HSE06 predicts that tetragonal TaNb3Pd4 in I4/mmm has a density of states N(E) averaged over approximately EF ± 0.4 eV of 0.574 states/eV per atom, a maximum zone-centre phonon frequency ω_max of the modelled cell of 238.3 cm^-1 and a mixing energy relative to NbPd and TaPd in the P4/mmm structure of -2.714 meV/atom.
PBEsol predicts that tetragonal Pt4NiPd3Si4 in I-42m has a density of states N(E) averaged over approximately EF ± 0.4 eV of 0.184 states/eV per atom.
WC gives fluorite-type AuIn2 a density of states N(E) averaged over approximately EF ± 0.4 eV of 0.336 states/eV per atom.
optB88-vdW gives monoclinic Ta3W5N8 in C2/m a density of states N(E) averaged over approximately EF ± 0.4 eV of 0.397 states/eV per atom.
HSE06 gives Sr6In2GaSi3 in C2 a density of states N(E) averaged over approximately EF ± 0.4 eV of 0.306 states/eV per atom and a mixing energy relative to Sr2InSi and Sr2GaSi in the Amm2 structure of 2.817 meV/atom.
HSE12s gives orthorhombic Sr2Mg5Ga3 in Amm2 a density of states N(E) averaged over approximately EF ± 0.4 eV of 0.453 states/eV per atom.
optB88-vdW gives MnP-type IrSi in Pnma a density of states N(E) averaged over approximately EF ± 0.4 eV of 0.408 states/eV per atom.
HSE06+D3(BJ) gives monoclinic Hf2ZrTe3S2Se in Cm a density of states N(E) averaged over approximately EF ± 0.4 eV of 0.132 states/eV per atom and a mixing energy relative to Hf2ZrS5Se and Hf2ZrTe5Se in the Cm structure of 20.76 meV/atom.
PBEsol gives tetragonal HfZrSc2Ga4Sb4 in I4mm a density of states N(E) averaged over approximately EF ± 0.4 eV of 0.523 states/eV per atom, a G_VRH of 30.67 GPa, a polycrystalline Young's modulus (Hill) of 81.71 GPa, an elastic stiffness coefficient c11 of 190.1 GPa, an elastic stiffness coefficient c12 of 9.88 GPa and an elastic stiffness coefficient c13 of 52.78 GPa.
mBEEF gives orthorhombic CdPbGeO4 in Pmc21 (remark: doubtful: the cell isn't fully relaxed) a density of states N(E) averaged over approximately EF ± 0.4 eV of 0.118 states/eV per atom.
PBEsol predicts that triclinic AgSO4 in P-1 has a density of states N(E) averaged over approximately EF ± 0.4 eV of 0.314 states/eV per atom.
LDA predicts that WC-type TaN has a density of states N(E) averaged over approximately EF ± 0.4 eV of 0.078 states/eV per atom.
r2SCAN gives trigonal Au4Ge4Bi3Sb in P3m1 a density of states N(E) averaged over approximately EF ± 0.4 eV of 0.449 states/eV per atom and a maximum zone-centre phonon frequency ω_max of the modelled cell of 150.8 cm^-1.
r2SCAN gives orthorhombic Ba2Zn4AlGaSn2 in Amm2 a density of states N(E) averaged over approximately EF ± 0.4 eV of 0.328 states/eV per atom, a maximum zone-centre phonon frequency ω_max of the modelled cell of 256.0 cm^-1 and a mixing energy relative to BaZn2AlSn and BaZn2GaSn in the I4mm structure of 0.974 meV/atom.
r2SCAN gives Zn2InHgAl2 in P4mm (remark: doubtful) a density of states N(E) averaged over approximately EF ± 0.4 eV of 0.301 states/eV per atom.
r2SCAN+D3(BJ) gives trigonal Pd4Se3S5 in P3m1 a density of states N(E) averaged over approximately EF ± 0.4 eV of 0.331 states/eV per atom.
optPBE-vdW gives orthorhombic Pd3Pt2AuIn6 in Immm a density of states N(E) averaged over approximately EF ± 0.4 eV of 0.347 states/eV per atom.
rVV10 gives rhombohedral Sr2P in R-3m a density of states N(E) averaged over approximately EF ± 0.4 eV of 0.569 states/eV per atom.
PBEsol predicts that cubic Mg4Au4Al3Ga in P-43m has a density of states N(E) averaged over approximately EF ± 0.4 eV of 0.382 states/eV per atom.
LDA gives monoclinic Y6C2NO3 in C2/m (under 4 GPa) a density of states N(E) averaged over approximately EF ± 0.4 eV of 0.136 states/eV per atom.
OFR2 gives orthorhombic HfTiGa2Sb2 in Imma a density of states N(E) averaged over approximately EF ± 0.4 eV of 0.750 states/eV per atom and a mixing energy relative to TiGaSb and HfGaSb in the P4/nmm structure of 13.78 meV/atom.
PBEsol gives rhombohedral W2NiAl3 in R-3m a density of states N(E) averaged over approximately EF ± 0.4 eV of 0.372 states/eV per atom.
r2SCAN gives CoF3 in R-3c (remark: doubtful: the run may have ended in a false, metastable or unconverged electronic or spin state) a density of states N(E) averaged over approximately EF ± 0.4 eV of 0.345 states/eV per atom and a degree of spin polarisation around EF of -89.96 %.
PBEsol gives tetragonal V4Ru6ZnIn in I4/mmm a density of states N(E) averaged over approximately EF ± 0.4 eV of 0.816 states/eV per atom, a G_VRH of 105.1 GPa, a polycrystalline Young's modulus (Hill) of 274.7 GPa, a mixing energy relative to V2Ru3Zn and V2Ru3In in the P4/mmm structure of 3.540 meV/atom, a Poisson's ratio (Voigt–Reuss–Hill average) of 0.307 and a polycrystalline longitudinal sound velocity of 6.140 km/s.
HLE17 predicts that CGe2Pb4Si in I-42m has a density of states N(E) averaged over approximately EF ± 0.4 eV of 0.190 states/eV per atom.
rVV10 gives rhombohedral CuSiTe3 in R-3 a density of states N(E) averaged over approximately EF ± 0.4 eV of 0.672 states/eV per atom and a maximum zone-centre phonon frequency ω_max of the modelled cell of 442.3 cm^-1.
SCAN+rVV10 predicts that orthorhombic GeSe in Cmc21 has a density of states N(E) averaged over approximately EF ± 0.4 eV of 0.088 states/eV per atom.
PBEsol gives tetragonal Sc6Co2Ni3Pt in I4mm a density of states N(E) averaged over approximately EF ± 0.4 eV of 0.650 states/eV per atom, a degree of spin polarisation around EF of 1.74 %, a G_VRH of 50.29 GPa, a polycrystalline Young's modulus (Hill) of 133.3 GPa, a maximum zone-centre phonon frequency ω_max of the modelled cell of 284.1 cm^-1 and a highest spin magnetic moment among all atomic sites of 0.459 μB.
r2SCAN predicts that ZrFe5 in F-43m has a density of states N(E) averaged over approximately EF ± 0.4 eV of 0.396 states/eV per atom, a degree of spin polarisation around EF of -24.70 %, a maximum zone-centre phonon frequency ω_max of the modelled cell of 396.2 cm^-1 and a highest spin magnetic moment among all atomic sites of 3.061 μB.
r2SCAN gives orthorhombic TaNi2Si2 in Fmmm a density of states N(E) averaged over approximately EF ± 0.4 eV of 0.484 states/eV per atom and a maximum zone-centre phonon frequency ω_max of the modelled cell of 560.8 cm^-1.
r2SCAN gives monoclinic Sc4SiGe3 in Cm a density of states N(E) averaged over approximately EF ± 0.4 eV of 0.476 states/eV per atom, a maximum zone-centre phonon frequency ω_max of the modelled cell of 334.7 cm^-1 and a mixing energy relative to ScSi and ScGe in the Cmcm structure of 4.873 meV/atom.
rVV10 predicts that trigonal VW3Se7Te in P3m1 has a density of states N(E) averaged over approximately EF ± 0.4 eV of 0.228 states/eV per atom, a degree of spin polarisation around EF of -21.05 %, a G_VRH of 30.55 GPa, a polycrystalline Young's modulus (Hill) of 75.72 GPa, an elastic stiffness coefficient c11 of 158.0 GPa and an elastic stiffness coefficient c12 of 36.96 GPa.